Computed values

Y2CoNiGa4 [Amm2, no. 38] was studied in DFT (r2SCAN), where its plasma frequency equals 2.59 eV, its root-mean-square Fermi velocity equals 2.92 ×10⁵ m/s, its electrical resistivity times electron MFP equals 23.3 ×10⁻¹⁶ Ω m², its minimum unscreened plasma frequency equals 2.13 eV, its largest principal value of ωp equals 2.88 eV and its resistivity × MFP along the best axis equals 20.5 ×10⁻¹⁶ Ω m².

Within DFT (r2SCAN), Yb3Os2O10 [C2/m] is found to have a plasma frequency of 0.54 eV, a root-mean-square Fermi velocity of 0.40 ×10⁵ m/s, an electrical resistivity times electron MFP of 81.4 ×10⁻¹⁶ Ω m², a minimum unscreened plasma frequency of 0.34 eV, a largest principal value of ωp of 0.67 eV and a resistivity × MFP along the best axis of 54.5 ×10⁻¹⁶ Ω m².

Within DFT (r2SCAN), Y3Rh2Sn4 [C2/m, no. 12] is found to have a plasma frequency of 2.73 eV, a root-mean-square Fermi velocity of 3.58 ×10⁵ m/s, an electrical resistivity times electron MFP of 26.1 ×10⁻¹⁶ Ω m², a minimum unscreened plasma frequency of 2.02 eV, a largest principal value of ωp of 3.07 eV and a resistivity × MFP along the best axis of 21.1 ×10⁻¹⁶ Ω m².

La7Rh5In6Ge3 [P-6, no. 174] was studied in DFT (r2SCAN), where its plasma frequency equals 1.65 eV, its root-mean-square Fermi velocity equals 1.83 ×10⁵ m/s, its electrical resistivity times electron MFP equals 35.9 ×10⁻¹⁶ Ω m², its minimum unscreened plasma frequency equals 1.24 eV, its largest principal value of ωp equals 2.25 eV and its resistivity × MFP along the best axis equals 18.8 ×10⁻¹⁶ Ω m².

Within DFT (r2SCAN), Ca2Ir2O7 [Fd-3m] is found to have a plasma frequency of 2.23 eV, a root-mean-square Fermi velocity of 2.35 ×10⁵ m/s, an electrical resistivity times electron MFP of 24.5 ×10⁻¹⁶ Ω m² and a spin polarization of the current of -31 %.

SrScPd2Al4 [Amm2] was studied in DFT (r2SCAN), where its plasma frequency equals 3.73 eV, its root-mean-square Fermi velocity equals 4.27 ×10⁵ m/s, its electrical resistivity times electron MFP equals 16.6 ×10⁻¹⁶ Ω m², its minimum unscreened plasma frequency equals 3.31 eV, its largest principal value of ωp equals 4.26 eV and its resistivity × MFP along the best axis equals 13.7 ×10⁻¹⁶ Ω m².

CoNi7Cu4 [P-3m1] was studied in DFT (r2SCAN), where its plasma frequency equals 6.34 eV, its root-mean-square Fermi velocity equals 4.13 ×10⁵ m/s, its electrical resistivity times electron MFP equals 6.65 ×10⁻¹⁶ Ω m², its minimum unscreened plasma frequency equals 5.24 eV, its largest principal value of ωp equals 6.82 eV and its resistivity × MFP along the best axis equals 5.42 ×10⁻¹⁶ Ω m².

Within r2SCAN+rVV10, Mn2RuTe6 [P-31m, no. 162] is found to have a plasma frequency of 2.34 eV, a root-mean-square Fermi velocity of 2.99 ×10⁵ m/s, an electrical resistivity times electron MFP of 30.0 ×10⁻¹⁶ Ω m², a minimum unscreened plasma frequency of 1.57 eV, a largest principal value of ωp of 2.64 eV and a resistivity × MFP along the best axis of 24.0 ×10⁻¹⁶ Ω m².

Within DFT (r2SCAN), HfZr3CN3 [Pm-3m, no. 221] is found to have a plasma frequency of 7.21 eV, a root-mean-square Fermi velocity of 9.27 ×10⁵ m/s and an electrical resistivity times electron MFP of 9.00 ×10⁻¹⁶ Ω m².

Within DFT (r2SCAN), TaCoNi6 [P4/mmm] is found to have a plasma frequency of 2.56 eV, a root-mean-square Fermi velocity of 1.96 ×10⁵ m/s, an electrical resistivity times electron MFP of 17.1 ×10⁻¹⁶ Ω m², a minimum unscreened plasma frequency of 2.34 eV, a largest principal value of ωp of 2.96 eV and a resistivity × MFP along the best axis of 12.8 ×10⁻¹⁶ Ω m².

Y5Ge6 [Cmmm, no. 65] was studied in DFT (r2SCAN), where its plasma frequency equals 3.26 eV, its root-mean-square Fermi velocity equals 4.80 ×10⁵ m/s, its electrical resistivity times electron MFP equals 23.8 ×10⁻¹⁶ Ω m², its minimum unscreened plasma frequency equals 1.90 eV, its largest principal value of ωp equals 4.68 eV and its resistivity × MFP along the best axis equals 11.8 ×10⁻¹⁶ Ω m².

Within DFT (r2SCAN), Ta8W2Ru [C2/m, no. 12] is found to have a plasma frequency of 5.02 eV, a root-mean-square Fermi velocity of 4.72 ×10⁵ m/s, an electrical resistivity times electron MFP of 10.1 ×10⁻¹⁶ Ω m², a minimum unscreened plasma frequency of 4.69 eV, a largest principal value of ωp of 5.47 eV and a resistivity × MFP along the best axis of 8.55 ×10⁻¹⁶ Ω m².

Within DFT (r2SCAN), La3Cu9Zn2 [Immm] is found to have a plasma frequency of 3.71 eV, a root-mean-square Fermi velocity of 4.46 ×10⁵ m/s, an electrical resistivity times electron MFP of 16.9 ×10⁻¹⁶ Ω m², a minimum unscreened plasma frequency of 3.22 eV, a largest principal value of ωp of 4.29 eV and a resistivity × MFP along the best axis of 13.1 ×10⁻¹⁶ Ω m².

Within DFT (r2SCAN), TaZnGaAl [I-4m2] is found to have a plasma frequency of 4.66 eV, a root-mean-square Fermi velocity of 6.57 ×10⁵ m/s, an electrical resistivity times electron MFP of 15.5 ×10⁻¹⁶ Ω m², a minimum unscreened plasma frequency of 4.61 eV, a largest principal value of ωp of 4.76 eV and a resistivity × MFP along the best axis of 14.1 ×10⁻¹⁶ Ω m².

Within r2SCAN+U, Sr2CoTiO6 [P4/mmm, no. 123] is found to have a plasma frequency of 2.21 eV, a root-mean-square Fermi velocity of 5.49 ×10⁵ m/s, an electrical resistivity times electron MFP of 55.7 ×10⁻¹⁶ Ω m², a minimum unscreened plasma frequency of 2.19 eV, a largest principal value of ωp of 2.22 eV and a resistivity × MFP along the best axis of 53.8 ×10⁻¹⁶ Ω m².

NaTiSe2 [R-3m] was studied in DFT (r2SCAN), where its plasma frequency equals 1.43 eV, its root-mean-square Fermi velocity equals 2.46 ×10⁵ m/s, its electrical resistivity times electron MFP equals 60.3 ×10⁻¹⁶ Ω m², its minimum unscreened plasma frequency equals 0.04 eV, its largest principal value of ωp equals 1.76 eV and its resistivity × MFP along the best axis equals 40.2 ×10⁻¹⁶ Ω m².